Computed values

Formula	Symmetry	System	Functional	Result
Lu4C3	I-43d	carriers: electrons	hybrid DFT (HSE06)	min[E_CB2(k) − E_CB1(k)] for k near the CBM (HSE06, up to 5 eV) 0.00 eV; HSE06 limited electron DOS mass 0.69 m_0
CuTeBr	P4122	carriers: electrons	hybrid DFT (HSE06)	min[E_CB2(k) − E_CB1(k)] for k near the CBM (HSE06, up to 5 eV) 0.24 eV; HSE06 limited electron DOS mass 0.51 m_0
Bi2TiO5	Cmc21	-	hybrid DFT (HSE06)	min[E_CB2(k) − E_CB1(k)] for k near the CBM (HSE06, up to 5 eV) 0.36 eV
ScSb3Te6	R-3m	-	hybrid DFT (HSE06)	min[E_CB2(k) − E_CB1(k)] for k near the CBM (HSE06, up to 5 eV) 0.01 eV; HSE06 limited electron DOS mass 0.52 m_0
LiBeP	P63mc	-	hybrid DFT (HSE06)	min[E_CB2(k) − E_CB1(k)] for k near the CBM (HSE06, up to 5 eV) 0.00 eV; HSE06 limited electron DOS mass 1.70 m_0
ZnGaPS	R3m	-	hybrid DFT (HSE06)	min[E_CB2(k) − E_CB1(k)] for k near the CBM (HSE06, up to 5 eV) 0.23 eV
GeSbTe3	R-3	carriers: both	hybrid DFT (HSE06)	min[E_CB2(k) − E_CB1(k)] for k near the CBM (HSE06, up to 5 eV) 0.92 eV; mh* in the lightest direction (HSE06) 0.56 m_0; mh* in the heaviest direction (HSE06) 0.64 m_0; assured hole density-of-states effective mass (HSE06) 2.17 m_0; valence band complexity factor Nv*K* from HSE06 7.2; assured Nv*K* for holes (HSE06) 7.2
CdIn3AsSe4	P1	-	hybrid DFT (HSE06)	min[E_CB2(k) − E_CB1(k)] for k near the CBM (HSE06, up to 5 eV) 2.68 eV
InSiPS	P63mc	-	hybrid DFT (HSE06)	min[E_CB2(k) − E_CB1(k)] for k near the CBM (HSE06, up to 5 eV) 0.00 eV; HSE06 limited electron DOS mass 3.02 m_0
BePt2S3	I-4m2	carriers: both	hybrid DFT (HSE06)	min[E_CB2(k) − E_CB1(k)] for k near the CBM (HSE06, up to 5 eV) 1.47 eV; mh* in the lightest direction (HSE06) 0.67 m_0; assured hole density-of-states effective mass (HSE06) 2.03 m_0; valence band complexity factor Nv*K* from HSE06 2.9; assured Nv*K* for holes (HSE06) 2.9; smallest HSE06 direct gap between the top two valence bands near the band edge 0.18 eV
GeICl	Pnma	carriers: electrons	hybrid DFT (HSE06)	min[E_CB2(k) − E_CB1(k)] for k near the CBM (HSE06, up to 5 eV) 0.00 eV; HSE06 limited electron DOS mass 1.17 m_0
ordered Ge0.5Si0.5As	Cm	carriers: electrons	hybrid DFT (HSE06)	min[E_CB2(k) − E_CB1(k)] for k near the CBM (HSE06, up to 5 eV) 0.63 eV